First-principles data

GaAl4As5 (Imm2), neutral Al vacancy (site 1 of 2), 30-atom cell / PBE+D3(BJ) / net spin moment of the cell 1.059 μB / largest spin moment on one atom 0.116 μB
ordered BeSi₀.₅Ge₀.₅As₂ (I4̄), antimony substituting for silicon (SbSi), 1-in-5 replacement / PBE0 (remark: doubtful) / net spin moment of the cell 0.002 μB / largest spin moment on one atom 0.000 μB
YSc3AlN5 (R3m), C substituting for N (site 1 of 5), 1 in 15 / r2SCANh (remark: doubtful) / net spin moment of the cell 0.333 μB / largest spin moment on one atom 0.194 μB
SiGe₂N₄ (P2₁/m), neutral vacancy on the silicon sublattice (VSi), 28 atoms per supercell / AM05 / net spin moment of the cell 4 μB / largest spin moment on one atom 0.818 μB
ordered Mg₀.₅Zn₀.₅O (P4̄m2), neutral vacancy on the zinc sublattice (VZn), 32 atoms per supercell / DFT (PBE) / net spin moment of the cell 2 μB / largest spin moment on one atom 0.283 μB
ordered MoSe₀.₅Te₁.₅ (P6̄m2), neutral vacancy on the molybdenum sublattice (VMo) (site 1 of 3), 36 atoms per supercell / vdW-DF (remark: doubtful) / net spin moment of the cell 0.373 μB / largest spin moment on one atom 0.054 μB
In₂GaAl₃N₆ (Cm), neutral vacancy on the nitrogen sublattice (VN) (site 3 of 6), 36 atoms per supercell / DFT (PBE) (remark: doubtful) / net spin moment of the cell 0.337 μB / largest spin moment on one atom 0.078 μB
TiSiO₄ (F4̄3m), fluorine substituting for oxygen (FO), 25% F doping / PBE+U / net spin moment of the cell 1 μB / largest spin moment on one atom 0.903 μB
HfVO₄ (Cmmm), neutral vacancy on the oxygen sublattice (v_{O}) (next to 2 Hf and 1 V), 24 atoms per supercell / DFT (PBEsol) / net spin moment of the cell 6.001 μB / largest spin moment on one atom 1.542 μB
ordered Ga₀.₅Al₀.₅N (Pm), neutral vacancy on the gallium sublattice (VGa) (site 4 of 4), 32 atoms per supercell / DFT (PBEsol) (remark: doubtful: the moment doesn't fit the electron count, so bands are partly filled on this k-mesh) / net spin moment of the cell 2.5 μB / largest spin moment on one atom 0.419 μB
Zn₃In₂Te₆ (P3m1), germanium substituting for indium (GeIn) (4-fold site), 1-in-6 replacement / PBEsol0 (remark: doubtful) / net spin moment of the cell 0.500 μB / largest spin moment on one atom 0.086 μB
ordered PbS₀.₅Se₀.₂₅Te₀.₂₅ (P2/m), neutral lead-on-sulfur antisite (PbS) (site 1 of 2), 32 atoms per supercell / DFT-LDA (remark: doubtful: the moment doesn't fit the electron count, so bands are partly filled on this k-mesh) / net spin moment of the cell 1.133 μB / largest spin moment on one atom 0.312 μB
CaFCl, neutral vacancy on the fluorine sublattice (VF) (site 1 of 3) in a sheet, 36 atoms per supercell / DFT (PBE) (remark: doubtful) / net spin moment of the cell 0.108 μB / largest spin moment on one atom 0.006 μB
ordered MoS₀.₅SeTe₀.₅ (P3m1), neutral vacancy on the selenium sublattice (VSe) (site 2 of 2), 24 atoms per supercell / DFT-LDA (remark: doubtful) / net spin moment of the cell 0.011 μB
BaSi₆N₈ (Imm2), sulfur substituting for nitrogen (SN) (site 3 of 3), 1-in-16 replacement / PBE+D3 (remark: doubtful) / net spin moment of the cell 0.111 μB / largest spin moment on one atom 0.098 μB
RbScO₂ (P6₃/mmc), calcium substituting for scandium (CaSc), 12.5% Ca doping, -4.5% biaxial strain in the (0001) plane / DFT (r2SCAN) (remark: doubtful) / net spin moment of the cell 0.000 μB / largest spin moment on one atom 0.000 μB
cristobalite-type BPO₄, neutral vacancy on the phosphorus sublattice (VP), 30 atoms per supercell / vdW-DF-cx / net spin moment of the cell 1 μB / largest spin moment on one atom 0.237 μB
BeZnSe2 (P3m1), Br substituting for Se (next to 3 Be and 1 Zn), 1 in 18 / hybrid DFT (HSE06) (remark: doubtful) / net spin moment of the cell 1 μB
In₂AlP₂Sb (Imm2), neutral vacancy on the indium sublattice (VIn) (next to 4 P), 30 atoms per supercell / DFT (r2SCAN) (remark: doubtful: the moment doesn't fit the electron count, so bands are partly filled on this k-mesh) / net spin moment of the cell 1.187 μB / largest spin moment on one atom 0.125 μB
ScInSi₂O₇ (C2), cadmium substituting for indium (CdIn), 1-in-4 replacement / DFT (PBEsol) / net spin moment of the cell 1 μB / largest spin moment on one atom 0.115 μB
In₂Ga₃AsN₄ (P1), beryllium substituting for gallium (BeGa) (site 1 of 3), 1-in-9 replacement / DFT (r2SCAN) / net spin moment of the cell 1 μB / largest spin moment on one atom 0.189 μB
ordered In₀.₆Ga₀.₄As₀.₆Sb₀.₄ (Cm), neutral vacancy on the indium sublattice (VIn) (next to 1 As and 3 Sb), 30 atoms per supercell / HSEsol (remark: doubtful: the k-mesh, or the interpolation on it, may be too coarse) / net spin moment of the cell 0.496 μB / largest spin moment on one atom 0.035 μB
ordered In₀.₇₅Ga₀.₂₅Se₀.₅S₀.₅ (P3m1), iodine substituting for sulfur (IS) (site 1 of 2), 12.5% I doping / DFT-LDA (remark: doubtful: the moment doesn't fit the electron count, so bands are partly filled on this k-mesh) / net spin moment of the cell 0.659 μB / largest spin moment on one atom 0.050 μB
GeBiSbTe4, Sn substituting for Sb in a sheet, 1 in 4 / DFT (PBEsol) (remark: doubtful) / net spin moment of the cell 0.178 μB / largest spin moment on one atom 0.012 μB
InGaMgO₄ (R3m), lead substituting for indium (PbIn), 1-in-4 replacement / r2SCAN+rVV10 (remark: doubtful) / net spin moment of the cell 0.125 μB / largest spin moment on one atom 0.021 μB
CaHgOS (P6₃mc), fluorine substituting for oxygen (FO), 25% F-doped, at a (0001) biaxial strain of +1.6% (ordered structure's axes) / DFT (r2SCAN) (remark: doubtful: the moment doesn't fit the electron count, so bands are partly filled on this k-mesh) / net spin moment of the cell 0.796 μB / largest spin moment on one atom 0.191 μB
K₂SnO₃ (Pnma), neutral vacancy on the tin sublattice (VSn), 24 atoms per supercell / DFT (PBEsol) / net spin moment of the cell 2.001 μB / largest spin moment on one atom 0.380 μB
Sc2In2GaN5 (R3m), neutral In vacancy (site 2 of 2), 30-atom cell / optB88-vdW (remark: doubtful: the moment doesn't fit the electron count, so bands are partly filled on this k-mesh) / net spin moment of the cell 1.94 μB / largest spin moment on one atom 0.321 μB
cubic spinel CdCr₂O₄, gallium substituting for cadmium (GaCd), 1-in-4 replacement / DFT (PBEsol) (remark: doubtful: the moment doesn't fit the electron count, so bands are partly filled on this k-mesh) / net spin moment of the cell 24.16 μB / largest spin moment on one atom 2.850 μB
IrPt₂Cu₃ (P3m1), gallium substituting for platinum (GaPt) (next to 6 Cu and 6 Pt), 12.5% Ga doping / DFT (r2SCAN) (remark: doubtful) / net spin moment of the cell 3.114 μB
BaLaGaO₄ (P2₁2₁2₁), cadmium substituting for gallium (CdGa), 1-in-4 replacement / DFT (PBEsol) / net spin moment of the cell 1 μB / largest spin moment on one atom 0.252 μB
Li₄PbSe₂I₂ (P4/mmm), antimony substituting for selenium (SbSe), 25% Sb doping / AM05 / net spin moment of the cell 1 μB / largest spin moment on one atom 0.223 μB